First-principles data

Calculations on Ca3YSn8P8 [R-3m] with r²SCAN yield a net magnetic moment μ of 0.00 Bohr magnetons per atom.

Calculations on Mg13GaTe7Se7 [R3, #146] with HSEsol yield a net magnetic moment μ of 0.00 Bohr magnetons per atom.